DFT results

## zinc-blende InP [F-43m], +1.2% biaxial strain in the (001) plane
SevenNet-l3i5+D3(BJ) (machine-learned potential) results
wavenumber of the lowest-lying optical phonon at the Brillouin zone centre (negative if imaginary): 333.8 cm⁻¹